MgV(CO3)2 (No. 148), calculated at 300 K by r2SCAN+U -> frequency below which phonons contribute 50% of κL 135 cm-1, frequency below which phonons contribute 90% of κL 254 cm-1
KCdCl3 (No. 62), calculated at 300 K by r2SCAN+rVV10 -> frequency below which phonons contribute 50% of κL 36 cm-1, frequency below which phonons contribute 90% of κL 107 cm-1
ordered SrTe0.8Se0.2 (No. 139), calculated at 300 K by r2SCAN+rVV10 -> frequency below which phonons contribute 50% of κL 54 cm-1, frequency below which phonons contribute 90% of κL 97 cm-1
BaV2SiO8 (P-3), at 600 K by r²SCAN -> frequency below which phonons contribute 50% of κL 144 cm-1, frequency below which phonons contribute 90% of κL 477 cm-1